Crystal; Space group; Case; Method; Remark; Result
RuAl intermetallic; Pm-3m; S in an interstitial position, most stable site, S next to 2 Al and 4 Ru, S taken from S2 gas; RPBE on rescaled r2SCAN geometries; not checked against measurements; "energy of solution ΔE_sol (ZPE not included) 2.35 eV; ZPE-corrected solution energy (ZPE from r2SCAN) 2.42 eV"
Cu atom inserted into amorphous SnO2; -; charge +2, Fermi level at mid-gap, mean over cells' lowest sites; r2SCAN+rVV10 on r2SCAN geometries; "not checked against measurements; a learned potential made the glass"; "solution energy with bulk copper as the reference state -2.05 eV; solution energy with a gas-phase Cu atom as reference -6.18 eV"
ZrSi2; Cmcm; H trapped at a vacancy of Si, the lowest of the inequivalent Si sites, H next to 2 Zr and 2 Si, including the vacancy's formation, H taken from H2 gas, removed Si referred to the pure element; PBEsol on rescaled r2SCAN geometries; not checked against measurements; "energy of solution ΔE_sol (ZPE not included) 1.13 eV; ZPE-corrected solution energy (ZPE from r2SCAN) 1.15 eV"
Co; Fm-3m; one fluorine atom captured by a single vacancy, ferromagnetic, F next to 9 Co, including the vacancy's formation, F taken from HF with release of H2; PBEsol on rescaled RPBE geometries; not checked against measurements; "energy of solution ΔE_sol (ZPE not included) 3.66 eV; dissolution energy with RPBE zero-point correction 3.57 eV"